First-principles data

formula	space group	functional	result
Li2CdUCl8	P2/m	HSE06 hybrid DFT	theoretical smallest direct band-gap energy Eg,dir 3.15 eV
orthorhombic cobalt phosphoselenide (CoPSe)	#29	HSE06 hybrid DFT	theoretical smallest direct band-gap energy Eg,dir 2.11 eV; theoretical band gap with SOC 1.68 eV
tetragonal CrIn₂CdCl₆	#87	r2SCAN+U+rVV10	theoretical smallest direct band-gap energy Eg,dir 1.40 eV
tetragonal WCaLiF₈	#82	r2SCAN+U	theoretical smallest direct band-gap energy Eg,dir 3.39 eV; theoretical band gap with SOC 3.31 eV
Ba(VO)2(AsO4)2	Cc	HSE06 hybrid DFT	theoretical smallest direct band-gap energy Eg,dir 3.84 eV
rhombohedral UAc₂KS₆	#146	r2SCAN+rVV10	theoretical smallest direct band-gap energy Eg,dir 1.44 eV; theoretical band gap with SOC 1.21 eV
orthorhombic AgTl₂CsBr₄	#63	HSE06 hybrid DFT	theoretical smallest direct band-gap energy Eg,dir 3.32 eV; theoretical band gap with SOC 3.13 eV; theoretical SOC-corrected minimum direct gap 3.13 eV
NbFeOsAl	F-43m	HSE06 hybrid DFT	theoretical smallest direct band-gap energy Eg,dir 0.93 eV; theoretical band gap with SOC 0.85 eV; theoretical SOC-corrected minimum direct gap 0.85 eV
cubic FeAgRb₂Cl₆	#225	HSE06 hybrid DFT	theoretical smallest direct band-gap energy Eg,dir 2.05 eV
monoclinic VU₂Na₃Se₆	#12	HSE06 hybrid DFT	theoretical smallest direct band-gap energy Eg,dir 0.79 eV
C11H13BrN2O2S2	P-1	HSE06 hybrid DFT	theoretical smallest direct band-gap energy Eg,dir 2.97 eV; theoretical band gap with SOC 2.94 eV
triclinic IrHg₂Rb₂O₆	#2	HSE06 hybrid DFT	theoretical smallest direct band-gap energy Eg,dir 1.95 eV